MACE-MPA-0 (machine-learned potential) predicts that LiNGeO (R-3) has a second-order elastic constant C<sub>44</sub> of 18.01 GPa, a Poisson's ratio ν<sub>H</sub> in the Hill approximation of 0.350, an aggregate compressional wave velocity V<sub>P</sub> of 4.540 km s⁻¹, a polycrystalline transverse sound velocity of 2.179 km s⁻¹ and a Debye temperature derived from elastic moduli of 308.2 K.

r2SCAN-L predicts that Cu<sub>2</sub>Al<sub>9</sub> (P2<sub>1</sub>/c) has a N(E) within ~0.4 eV of E<sub>F</sub> of 0.336 states/eV per atom.

r2SCAN meta-GGA gives LuAgTeSe (P2/m) (remark: doubtful) an electron effective mass of 0.44 m0.

PBEsol+DMFT predicts that Fe<sub>4</sub>Cd<sub>3</sub>Ge (P4/mmm) has a theoretical VBM–CBM gap of 0.00 eV.

r2SCAN+rVV10 gives HfPt<sub>2</sub>Se<sub>6</sub> (C2/m) an avg. NN distance at the Hf site (6 neighbors) of 2.663 Å.

GGA-PBEsol gives TaNi<sub>4</sub>Al<sub>5</sub> (P4/mmm) a N(E) within ~0.2 eV of E<sub>F</sub> of 0.398 states/eV per atom, a modulus of rigidity (Hill average) of 84.39 GPa, a VRH Young's modulus of 217.6 GPa, a second-order elastic constant C<sub>11</sub> of 248.8 GPa, a second-order elastic constant C<sub>12</sub> of 131.9 GPa and a second-order elastic constant C<sub>13</sub> of 141.0 GPa.

r2SCAN meta-GGA gives Sc<sub>2</sub>SnN<sub>3</sub> (P-3m1) a V/N of 11.8 Å³ per atom.

HISS gives Hf<sub>5</sub>C<sub>4</sub>O (R-3m) (using the Ti<sub>5</sub>C<sub>4</sub>O cell parameters) a theoretical VBM–CBM gap of 0.00 eV.

rMS-RPBEl predicts that Cs<sub>2</sub>BaTe<sub>2</sub> (Ibam) (remark: doubtful: it includes the strain energy of another functional's geometry) has a formation energy per atom of -1.33 eV per atom.

r2SCAN meta-GGA predicts that Cd<sub>3</sub>Mg<sub>5</sub>S<sub>4</sub>Se<sub>4</sub> (P3m1) has a V/N of 25.4 Å³ per atom.

GGA-PBEsol gives MgZn<sub>3</sub>Se<sub>3</sub>Te (P3m1) a formation energy per atom of -0.71 eV per atom.

HSEsol predicts that Ag<sub>3</sub>InAl<sub>2</sub>Se<sub>6</sub> (I2<sub>1</sub>2<sub>1</sub>2<sub>1</sub>) has a theoretical VBM–CBM gap of 1.64 eV.